First-principles data

Crystal & Space group & System & Functional & Remark & Result \\
\hline
Ca₂PtSnO₆ & P2₁/c, #14 & Sn_Pt defect, under the most favorable growth conditions for the defect & r2SCAN with HSE06 band edges & Its formation energy is below zero at every Fermi level, so either the crystal takes up this defect in bulk, or a competing phase that would limit it isn't listed & formation energy with Fermi level in mid gap -0.33 eV \\
monoclinic CaGa₂O₄ & - & Ga_Ca defect, Wyckoff site 4e at 0.46, 0.24, 0.15, growth conditions giving the lowest defect formation energy & r2SCAN with HSE06 band edges & further charges may be stable & formation energy with Fermi level at valence band top (charge +1) -1.93 eV; formation energy with Fermi level at valence band top (charge 0) 2.05 eV; formation energy with Fermi level at valence band top (charge -1) 6.03 eV \\
GaN & - & migration of the Ge interstitial, doubly positive & DFT-r2SCAN & - & migration barrier (within the (0 0 1) plane) 0.75 eV; upper bound on the migration barrier (in all three dimensions) 1.24 eV \\
BaAu₂SnS₄ & C222₁, #20 & N_S defect, 8c lattice site at (0.22, 0.32, 0.01) in reduced coordinates & DD-RSH-CAM & further charges may be stable & transition level above valence band (0/-1) 0.58 eV; transition level below conduction band (0/-1) 1.24 eV \\
MgAl₂TiO₆ & R3, #146 & Be_Al defect, Wyckoff site 3a, x = 0, y = 0, z = 0.21 & r2SCAN with HSE06 band edges & - & zero phonon line (electron capture at charge 0) 3.99 eV; relaxation energy (electron capture at charge 0) 1.23 eV; mean phonon energy (electron capture at charge 0) 70 meV; lower bound on the Huang Rhys factor (electron capture at charge 0) 17.5; classical barrier to nonradiative capture (electron capture at charge 0) 1.55 eV; emission peak if radiative (electron capture at charge 0) 2.76 eV \\
β-Ga2O3 & C2/m & Si on Ga's site next to a vacancy of O & DFT-HSE06 & - & binding energy (positive if they attract) (Fermi level at the conduction band's bottom) -1.07 eV; binding energy (positive if they attract) (between neutral defects) -1.07 eV \\
CoPd₅ (001) surface & Cmmm, #65 & outermost layer CoPd₂, subsurface 3 Pd and, on the other side, outermost layer 3 Pd, subsurface CoPd₂ & DFT-r2SCAN & - & mean surface energy 1.77 J/m²; mean tensile surface stress averaged over directions 2.0 N/m \\
CdSnₓSi₁₋ₓAs₂ (x = 0.5) & I-42d, #122 & random-alloy phase & r2SCAN+rVV10 & - & volume 25.8 Å³ per atom \\
Al2(CN2)3 & R-3c & Al on N's site, in equilibrium with the phases into which the crystal would decompose & r2SCAN with HSE06 band edges & further charges may be stable & formation energy with Fermi level at valence band top (charge +4) -2.10 eV; formation energy with Fermi level at valence band top (charge +3) 0.04 eV; formation energy with Fermi level at valence band top (charge +2) 2.20 eV; formation energy with Fermi level at valence band top (charge +1) 5.12 eV; formation energy with Fermi level at valence band top (charge 0) 8.06 eV; formation energy with Fermi level at valence band top (charge -1) 11.26 eV \\
orthorhombic perovskite GdGaO₃ (100) surface & - & outermost layer 2 O, subsurface Gd, from the bulk band edges & DFT-HSE06 & - & ionization potential 7.70 eV \\
HfP₂S₆ & Fdd2, #43 & As_S defect, Wyckoff position 16b at (0.01, 0.23, 0.17) & r2SCAN+rVV10 with HSE06 band edges & - & transition level above valence band (+2/+1) 0.40 eV; transition level below conduction band (+2/+1) 2.85 eV; transition level above valence band (+1/0) 0.85 eV; transition level below conduction band (+1/0) 2.40 eV; transition level above valence band (0/-1) 1.77 eV; transition level below conduction band (0/-1) 1.47 eV \\
ordered CdGe₀.₅Si₀.₅As₂ & I-4, #82 & Si_Ge defect, under the most favorable growth conditions for the defect & r2SCAN+rVV10 with HSE06 band edges & - & formation energy with Fermi level in mid gap 0.03 eV \\
Cu₂ScInO₄ & P-3m1, #164 & Zr_Sc defect, under the most favorable growth conditions for the defect & r2SCAN with HSE06 band edges & further charges may be stable & formation energy with Fermi level in mid gap 0.74 eV \\
FeAl₂ (010) surface & Fddd, #70 & outermost layer Al, subsurface Fe, from the bulk band edges & DFT-HSE06 & - & electron affinity 4.53 eV \\
NaCHN4·H2O & Pmma & - & r2SCAN+rVV10 & - & layer spacing in the crystal 5.55 Å; shortest contact between layers 1.86 Å \\
RbGe₃As₃ & Pnma, #62 & Si_As defect, Wyckoff position 4c at (0.04, 0.25, 0.87), growth conditions giving the defect its lowest formation energy & r2SCAN+rVV10 with HSE06 band edges & - & formation energy with Fermi level in mid gap 0.76 eV \\
Zn₄P₆N₁₂S (100) surface & I-43m, #217 & outermost layer half a layer of P, subsurface 2 Zn & DFT-r2SCAN & - & surface energy 2.13 J/m² \\
AuGa₅Te₈ (100) surface & C2, #5 & outermost layer half a layer of Te, subsurface Ga & r2SCAN+rVV10 & - & surface energy 0.42 J/m² \\
BaAl₂(P₂O₇)₂ & P-1, #2 & Mg_Al defect & r2SCAN with HSE06 band edges & further charges may be stable & emission width at 300 K (electron capture at charge 0) 0.90 eV \\
Ca2Ga0.714Al1.286O5 & Ima2 & random alloy & DFT-HSE06 & - & calculated band gap 4.83 eV \\
Ag0.25Cu0.75InSe2 & I-42d & random alloy & DFT-HSE06 & - & calculated band gap with spin-orbit coupling 0.75 eV; calculated gap bowing 0.08 eV \\
InP & - & migration of the He interstitial, net charge 0 & DFT-r2SCAN & - & migration barrier (in all three dimensions) 0.55 eV \\
Heusler Ru₂TiSn & - & Ga_Sn defect & DFT-HSE06 & - & transition level above valence band (0/-1) 0.00 eV; transition level below conduction band (0/-1) 0.67 eV \\
MnB4 & Pnnm & (100) surface, ending in half a plane of Mn over B & DFT-r2SCAN & - & tensile surface stress averaged over directions 2.3 N/m \\